DFT results

r²SCAN predicts that Be_Ir at the (111) CTB in cubic Ir (Fm-3m) has a Q_Bader(Be), site nearest the fault plane of 1.63 e, a d_min(Be–X) at the site nearest the fault plane, X = any neighboring atom of 2.683 Å, a Q_Bader(Be), far from the fault of 1.63 e, a dNN(Be) far from the fault of 2.679 Å and a relaxation volume at a bulk-like site far from the fault plane of -3.7 Å³.
r²SCAN gives Be_Cd at the (111) CTB in cubic CdTe (F-43m) (twinned by rotation, not reflection, net charge 0) a Q_Bader(Be), site nearest the fault plane of 1.56 e, a d_min(Be–X) at the site nearest the fault plane, X = any neighboring atom of 2.521 Å, a Q_Bader(Be), far from the fault of 1.56 e, a dNN(Be) far from the fault of 2.514 Å and a relaxation volume at a bulk-like site far from the fault plane of -30.5 Å³.
r²SCAN gives Be_Mo at the unstable stacking fault along the 1/2[11-1] slip path on (112) in cubic Mo (Im-3m) a Q_Bader(Be), site nearest the fault plane of 0.82 e, a d_min(Be–X) at the site nearest the fault plane, X = any neighboring atom of 2.527 Å, a Q_Bader(Be), far from the fault of 0.70 e, a dNN(Be) far from the fault of 2.72 Å and a relaxation volume at a bulk-like site far from the fault plane of -4.8 Å³.
r²SCAN gives an O-site vacancy (V_{O}) in wurtzite BeO (P63mc) (charge 0, atom: Be with 3 O at 1.65 to 1.66 Å, 1.6 Å from the defect) (remark: leaves out electrons in basins with no nucleus) a ground-state partial charge on beryllium from Bader analysis of 1.63 e and a Δq_Bader(Be) relative to the pristine bulk of -0.09 e.